According to transition-state theory on r2SCAN+rVV10, the reaction PH2(tBu) → PH(tBu)* + H* (PH2(tBu) = (tert-butyl)phosphine) on Ge(100)-(2×1), with one H on each dimer atom (1.28 nm² cell, gas at 10 Pa) (remark: this method missed its lab check on sticking probabilities) has an Arrhenius parameter Ea for the rate constant from the adsorbed state at 250 °C of 1.04 eV, a log₁₀ of the Arrhenius prefactor for the surface reaction starting from the adsorbed state, in s⁻¹, at 250 °C of 11.9, a log10 k_fwd (k_fwd in s⁻¹, adsorbed reactant) at 250 °C of 1.9, a log10 of the back-reaction rate constant in s⁻¹ at 250 °C of 2.7 and a log10 of forward reaction events per site per second at 250 °C, disregarding the reverse reaction of -7.6.
At the rev-vdW-DF2//r2SCAN+rVV10 level, Co(CO)3(NO) adsorbed on a full inhibitor layer of aniline (bound by aniline → C6H6N* + ½ H2; 4.5 per nm²), less one molecule per cell, on TiN (100), bare (in-plane cell area 1.78 nm²) (remark: not checked against measurements; it binds more strongly between the inhibitors) shows a molecular adsorption energy (negative if bound) of -0.36 eV.
According to optB88-vdW//r2SCAN+rVV10, the reaction MoCl5 → MoCl4* + Cl* on hydroxylated monoclinic HfO2(-111), with 2.3 terminal OH and 2.3 bridging OH per nm² (1.31 nm² cell) (remark: r2SCAN+rVV10 missed its lab check on barriers; a higher saddle may lie on the way; an unconfirmed saddle; other bonds change too; the saddle covers only part of the step; the saddle may be that of another motion) has an ETS relative to the separated reactants of -2.72 eV.
According to rev-vdW-DF2//r2SCAN+rVV10, hydridodimethylaluminium adsorbed on a full inhibitor layer of aniline (bound by aniline → C6H6N* + ½ H2; 5.4 per nm²), less one molecule per cell, on bare Cu(111) slab (in-plane cell area 1.48 nm²) (remark: not checked against measurements) has a molecular adsorption energy (negative if bound) of -0.51 eV.
At the optB88-vdW//r2SCAN+rVV10 level, HfCl4 adsorbed on a full inhibitor layer of (dimethylamino)dimethyl(3,3,3-trifluoropropyl)silane (bound by SiMe2(C2H4CF3)(NMe2) → SiC6H13NF3* + CH3*; 1.3 per nm²) on bare W(110) slab (in-plane cell area 1.48 nm²) (remark: not checked against measurements; the inhibitors move aside, over an unknown barrier) shows a molecular adsorption energy (negative if bound) of -1.62 eV.
At the r2SCAN+rVV10 level, the reaction O-[C3H9Si]* + Hf(NMe2)4 → O-Hf(NMe2)3* + [C3H9Si]NMe2 (Hf(NMe2)4 = tetrakis(dimethylamido)hafnium) at a full inhibitor layer of (dimethylamino)trimethylsilane (bound by SiMe3(NMe2) → SiC3H9* + C2H6N*; 1.1 per nm²) on ruthenium (0001) surface with an ordered (2×2) oxygen adlayer in hcp hollows at 1/4 monolayer coverage (in-plane cell area 1.76 nm²) (remark: an unconfirmed saddle) shows a r‡(Si–N) for the reacting atoms of 2.50 Å, a r‡(Hf–O) for the reacting atoms of 2.17 Å, a r‡(Si–O) for the reacting atoms of 1.69 Å and a r‡(Hf–N) for the reacting atoms of 2.16 Å.
At the RPBE//r2SCAN+rVV10 level, the reaction Ru(dmpd)2 → C14H21Ru* + H* (by C-H scission; Ru(dmpd)2 = bis(2,4-dimethylpentadienyl)ruthenium) on bare Pt(111) slab (in-plane cell area 1.07 nm²) (remark: not checked against measurements; its electronic state is in doubt) shows a reaction energy from the separated reactants to the adsorbed products of 1.36 eV.
According to transition-state theory on HSE06-D3(BJ)//r2SCAN+rVV10, the reaction WF6 → WF5* + F* at a full inhibitor layer of bis(dimethylamino)dimethylsilane (bound by SiMe2(NMe2)2 + H* → SiC4H12N* + C2H7N; 1.8 per nm²) on a-Al2O3 with a surface OH coverage of 7.2 per nm² (lateral cell area 1.11 nm², under 10 Pa of gas) (remark: not checked against measurements; a product has no bond to the surface, and might desorb; a surface atom is drawn up, over an unknown barrier; from a constrained structure, not a true saddle; one patch of a glass that a learned potential made; other bonds change too; the slab has a lower form; the top may be a constrained point on the way into the layer; with estimated vibrations) has a log10 of the back-reaction rate constant in s⁻¹ at 400 °C of -3.8.
According to r2SCAN+rVV10, the reaction Ru(dmbd)(CO)2* + H2 → Ru(dmbd)(CO)(H2)* + CO on hydroxylated monoclinic ZrO2(-111), with 4.5 bridging OH per nm², carrying the product of Ru(dmbd)(CO)3 → Ru(dmbd)(CO)2* + CO (1.33 nm² cell) has an atoms-in-molecules (AIM) charge of the reacting Ru atom at the transition state of 0.81 e and an atoms-in-molecules (AIM) charge of the reacting C atom at the transition state of 0.97 e.
At the HSE06-D3(BJ)//r2SCAN+rVV10 level, the reaction Si-H* + GeCl4 → Si-Cl* + GeHCl3 on Si(110), with one H on each top Si atom (1.25 nm² cell) (remark: not checked against measurements) shows a reaction energy from the separated reactants to the adsorbed products of -0.88 eV, an energy of the separated products relative to the separated reactants of -0.44 eV and an energy required to desorb the gaseous product of 0.44 eV.
At the transition-state theory on HSE06-D3(BJ)//r2SCAN+rVV10 level, the reaction Ru(dmbd)(CO)3 → Ru(dmbd)(CO)2* + CO (Ru(dmbd)(CO)3 = tricarbonyl(2,3-dimethylbutadiene)ruthenium) on H-terminated 4H-SiC(0001) (one H per surface Si atom) (lateral cell area 0.98 nm², under 10 Pa of gas) (remark: r2SCAN+rVV10 missed its lab check on sticking probabilities; on the hexagonally stacked one of this polytype's two terraces) shows a log10 of the net turnover frequency in s⁻¹ at 150 °C, neglecting competing reactions of -13.8, a log10 of the net turnover frequency in s⁻¹ at 250 °C, neglecting competing reactions of -11.2, a log10 of the net turnover frequency in s⁻¹ at 350 °C, neglecting competing reactions of -9.4 and a log10 of the net turnover frequency in s⁻¹ at 450 °C, neglecting competing reactions of -8.0.
According to transition-state theory on r2SCAN+rVV10, the reaction SiC5H14N* → SiC4H12N* + CH* + H* at a full inhibitor layer of (dimethylamino)trimethylsilane (bound by SiMe3(NMe2) → SiC5H14N* + ½ H2; 1.9 per nm²) on bare Ir(111) slab (in-plane cell area 1.59 nm²) (remark: this method missed its lab check on layers' densities and losses; with estimated vibrations) has an Arrhenius parameter Ea for the forward rate constant at 250 °C of 0.40 eV, a logarithmic forward prefactor log10(νf/s⁻¹) at 250 °C of 13.0, a 250 °C rate constant in the forward direction, as log10(k/s⁻¹) of 9.2 and a log10 of forward reaction events per site per second at 250 °C, disregarding the reverse reaction of 9.2.
At the transition-state theory on r2SCAN+rVV10 level, the reaction Ru(tmm)(CO)3 → Ru(tmm)(CO)2* + CO (Ru(tmm)(CO)3 = tricarbonyl(trimethylenemethane)ruthenium) at a full inhibitor layer of butanethiol (bound by BuSH → C4H9S* + H*; 0.7 per nm²) on amorphous SiO2 dried to 1.4 free OH per nm², with strained Si atoms exposed (lateral cell area 1.45 nm², under 10 Pa of gas) (remark: not checked against measurements; an unconfirmed saddle; one patch of a glass that a learned potential made; the slab has a lower form; with estimated vibrations) shows a log₁₀ of the Arrhenius prefactor for the surface reaction starting from the adsorbed state, in s⁻¹, at 250 °C of 12.6.
At the transition-state theory on optB88-vdW//r2SCAN+rVV10 (no better than guessing on published processes) level, the initial uptake of (cyclopentadienyl)tris(dimethylamido)hafnium with no inhibitor on bare Cu(111) versus hydroxylated monoclinic HfO2(-111), with 2.3 terminal OH and 2.3 bridging OH per nm² (precursor pressure at the surface 10 Pa) (remark: r2SCAN+rVV10 missed its lab check on sticking probabilities; first steps on ideal surfaces, not a film's selectivity; this approach missed its lab check on selectivity; uptake on Cu(111) may be too high) shows a log10 of the uptake rate on Cu(111) over that on crystalline HfO2 (150 °C) of -0.1, a log10 of the uptake rate on Cu(111) over that on crystalline HfO2 (250 °C) of -0.8 and a log10 of the uptake rate on Cu(111) over that on crystalline HfO2 (350 °C) of -1.6.
At the r2SCAN+rVV10 level, the reaction Si-H* + HfCp(NMe2)3 → Si-NMe2* + HfH(C5H5)(NMe2)2 (HfCp(NMe2)3 = (cyclopentadienyl)tris(dimethylamido)hafnium) on Si0.5Ge0.5(100)-2×1 surface with one hydrogen atom bonded to each end of every dimer (in-plane cell area 1.22 nm²) (remark: not checked against measurements; one random arrangement of the alloy) shows a reaction energy from the separated reactants to the adsorbed products of -0.19 eV, an energy of the separated products relative to the separated reactants of 0.29 eV and an energy required to desorb the gaseous product of 0.49 eV.
At the transition-state theory on optB88-vdW//r2SCAN+rVV10 level, HfCl4 adsorbed on a full inhibitor layer of 3-hexyne (bound by hexyne → C6H10*; 0.6 per nm²) on Ru(0001) surface covered by disordered RuO2 with 3.8 OH/nm² (Ru native-oxide model) (in-plane cell area 1.57 nm²) (remark: not checked against measurements; its electronic state is in doubt; one patch of a glass that a learned potential made; with estimated vibrations) shows a kB T² d ln k_des/dT for molecular desorption at 250 °C of 2.30 eV, a log10 of the molecular desorption rate constant in s⁻¹ at 150 °C of -8.7, a log10 of the molecular desorption rate constant in s⁻¹ at 250 °C of -3.4 and a log10 of the molecular desorption rate constant in s⁻¹ at 350 °C of 0.1.
According to transition-state theory on rev-vdW-DF2//r2SCAN+rVV10, the reaction O-H* + Ru(EtCp)2 → O-Ru(EtCp)* + EtCpH (Ru(EtCp)2 = bis(ethylcyclopentadienyl)ruthenium) at a full inhibitor layer of (dimethylamino)trimethylsilane (bound by SiMe3(NMe2) + H* → SiC3H9* + C2H7N; 2.8 per nm²) on wz-CoO(0001) with 5.7 bridging OH nm⁻², as a model of the native oxide on cobalt (lateral cell area 1.40 nm², under 10 Pa of gas) (remark: not checked against measurements; from a constrained structure, not a true saddle; this method nearly closes the oxide's gap; with estimated vibrations) has a log10 k_fwd (k_fwd in s⁻¹, adsorbed reactant) at 250 °C of -38.6.
At the transition-state theory on rev-vdW-DF2//r2SCAN+rVV10 level, the reaction Ru(PhEt)(Et-chd·H)* + H2 → RuH(PhEt)(Et-chd·H)* + H* (with that H on an atom that held the fragment) on β-Si3N4(0001) with 6.0 OH and 6.0 NH per nm², carrying the product of O-H* + Ru(PhEt)(Et-chd) → O-Ru(PhEt)(Et-chd·H)* (lateral cell area 1.50 nm², under 10 Pa of gas) (remark: not checked against measurements; a by-product's leaving isn't counted; a lower path may exist; a product has no bond to the surface, and might desorb; other bonds change too; the product can fall back, so it assumes a further step that takes 1 s; the slab has a lower form; with estimated vibrations) shows a log10 of the net turnover frequency in s⁻¹ at 150 °C, neglecting competing reactions of -6.8, a log10 of the net turnover frequency in s⁻¹ at 250 °C, neglecting competing reactions of -5.0, a log10 of the net turnover frequency in s⁻¹ at 350 °C, neglecting competing reactions of -5.2 and a log10 of the net turnover frequency in s⁻¹ at 450 °C, neglecting competing reactions of -6.0.
According to ωB97M-V//r2SCAN+rVV10, the reaction Mo(NtBu)2(NMe2)* + H2 → MoH(NtBu)(NHtBu)(NMe2)* (with further changes of bonds) on amorphous TiO2 slab with a surface OH density of 4.1 nm⁻² after a single ligand exchange between (NtBu)2(NMe2)2Mo and O-H* giving O-Mo(NtBu)2(NMe2)* and Me2NH (in-plane cell area 1.46 nm²) (remark: not checked against measurements; one patch of a glass that a learned potential made; other bonds change too; the precursor's own reaction is doubtful) has an activation energy from the adsorbed state of 0.59 eV, an ETS relative to the separated reactants of 0.36 eV and an adsorbed-product state energy with respect to the isolated reactants (with annealing of the surface) of -1.30 eV.
At the optB88-vdW//r2SCAN+rVV10 level, the reaction HfCp2Me2 → Hf(C5H5)2Me* + Me* (HfCp2Me2 = bis(cyclopentadienyl)dimethylhafnium) on bare Co(0001) slab (in-plane cell area 0.84 nm²) (remark: not checked against measurements) shows an adsorbed-product state energy with respect to the isolated reactants (with annealing of the surface) of -1.52 eV.
At the optB88-vdW//r2SCAN+rVV10 level, the reaction C4H10O3P* + H2O → BuPO3H2 + OH* at a full inhibitor layer of butylphosphonic acid (bound by BuPO3H2 → PC4H10O3* + ½ H2; 5.2 per nm²) on clean c-TaN(100), distorted (in-plane cell area 1.54 nm²) (remark: r2SCAN+rVV10 missed its lab check on layers' densities and losses; the ideal slab's distortion is peculiar to this cell; the reference surface relaxed to a lower form) shows an activation energy from the adsorbed state of 0.41 eV and an ETS relative to the separated reactants of 0.27 eV.
At the transition-state theory on optB88-vdW//r2SCAN+rVV10 level, the reaction O-H* + HfCp(NMe2)3 → O-Hf(C5H5)(NMe2)2* + HNMe2 (HfCp(NMe2)3 = (cyclopentadienyl)tris(dimethylamido)hafnium) on amorphous InGaZnO4 with 6.9 OH per nm² (1.16 nm² cell, gas at 10 Pa) (remark: r2SCAN+rVV10 missed its lab check on sticking probabilities; a lower path may exist; one patch of a glass that a learned potential made; the slab has a lower form; with estimated vibrations) shows a log10 k_fwd (k_fwd in s⁻¹, adsorbed reactant) at 250 °C of 3.6.
At the r2SCAN+rVV10 level, the reaction C6H11O* + H2O → C6H12O + OH* at a full inhibitor layer of 3-hexyne (bound by hexyne + H* → C6H11*; 2.7 per nm²) on amorphous MoO3 with 4.1 OH per nm² (a model of molybdenum's native oxide) (1.46 nm² cell) (remark: one patch of a glass that a learned potential made; the reference surface relaxed to a lower form) shows an atoms-in-molecules (AIM) charge of the reacting Mo atom at the transition state of 2.82 e and an atoms-in-molecules (AIM) charge of the reacting H atom at the transition state of 0.65 e.
According to HSE06-D3(BJ)//r2SCAN+rVV10, tetrakis(dimethylamido)hafnium adsorbed on a full inhibitor layer of aniline (bound by aniline + OH* → C6H6N* + H2O; 4.9 per nm²), less one molecule per cell, on hydroxylated wurtzite ZnO(0001) (5.6 bridging OH/nm²) (in-plane cell area 1.44 nm²) (remark: not checked against measurements; the polar slab has an unscreened field) has a molecular adsorption energy (negative if bound) of -0.75 eV.
At the rev-vdW-DF2//r2SCAN+rVV10 level, H2 adsorbed on amorphous WO3 with 4.1 OH per nm² (a model of tungsten's native oxide), carrying the product of O-H* + RuCp2 → O-Ru(C5H5)* + CpH (in-plane cell area 1.46 nm²) (remark: not checked against measurements; one patch of a glass that a learned potential made; the precursor's own reaction is doubtful) shows a molecular adsorption energy (negative if bound) of -0.08 eV.